Computed values

| compound | symmetry | system | method | remark | result |
|---|---|---|---|---|---|
| V2AlC MAX phase | P63/mmc | Zr substituting for V, 1 in 16 | AM05 | - | density of states within about 0.4 eV of the Fermi level 0.546 states/eV per atom |
| Rh$_5$Ni(110) surface | P4/mmm | film 7.5 angstroms in thickness | vdW-DF2 | - | work function 5.2 eV |
| vysotskite (PdS) | P42/m | Zr substituting for Pd (site 3 of 3), 1 in 16 | DFT (r2SCAN) | - | substitution energy -2.4 eV |
| Ga$_5$AlN$_5$As | P3m1 | Zn incorporated on the Ga sublattice (Zn$_{\mathrm{Ga}}$) (site 1 of 5), 1-in-20 replacement | DFT-LDA | doubtful: it includes the strain energy of another functional's geometry | substitution energy 0.3 eV |
| ordered Al$_{0.5}$Ga$_{0.5}$GeS$_3$ | P312 | - | PBEsol+D3(BJ) | - | hole mass (harmonic mean over directions) 1.002 m_e |
| ZrNi$_2$Si$_2$ | I4/mmm | Fe incorporated on the Si sublattice (Fe$_{\mathrm{Si}}$), 1-in-10 replacement | DFT (PBEsol) | - | density of states within about 0.4 eV of the Fermi level 0.667 states/eV per atom; spin polarisation near the Fermi level -0.02 %; net spin moment of the cell 1.196 μB; largest spin moment on one atom 1.332 μB |
| AuAl | P4/nmm | (101) surface, 8.8 Å film | LDA (VWN) | - | density of states within about 0.2 eV of the Fermi level 0.399 states/eV per atom |
| Ga5Al3AsSb7 | Pmm2 | Si substituting for Al (site 2 of 3), 1 in 6 | DFT (r2SCAN) | - | lattice constant a 4.329 Å; lattice constant b 8.743 Å; lattice constant c 11.98 Å; mean distance from the doped site to its 4 nearest neighbours 2.625 Å; change in volume per atom 0.302 % |
| Ti$_2$NbRuAl$_4$ | Pmmm | neutral Ti-on-Al antisite (Ti$_{\mathrm{Al}}$) (next to 4 Al, 4 Nb and 4 Ti), 32-atom supercell, referenced to the pure elements | r2SCAN+SOC | - | formation energy 0.7 eV |
| Ti$_6$IrGe$_2$ | P$\bar{6}$2m | neutral Ge-on-Ti antisite (Ge$_{\mathrm{Ti}}$) (14-fold site), 27 atoms per supercell | hybrid DFT (HSE06) | - | density of states within about 0.4 eV of the Fermi level 0.644 states/eV per atom |
| Cu2ZnSnSeTe3 | Cm | (010) surface, 4.2 Å film | hybrid DFT (HSE06) | doubtful: it includes the strain energy of another functional's geometry | surface energy 0.3 J/m2 |
| Zr$_4$Ta$_2$Si$_5$ | C2/m | - | BEEF-vdW | - | volume 20 Å³/atom |
| Ti5Mo3Al4N4 | P3m1 | - | HSE12s | - | density of states within about 0.4 eV of the Fermi level 0.420 states/eV per atom |
| Nb2CSTe | P3m1 | - | rVV10 | - | formation energy -0.7 eV/atom |
| Ti$_2$Ni$_2$Al | P4/mbm | - | vdW-DF-cx | - | density of states within about 0.2 eV of the Fermi level 0.641 states/eV per atom |
| LaZrTe$_3$ | C2/m | W incorporated on the Zr sublattice (W$_{\mathrm{Zr}}$), 1-in-6 replacement | DFT (PBEsol) | - | substitution energy 2.8 eV |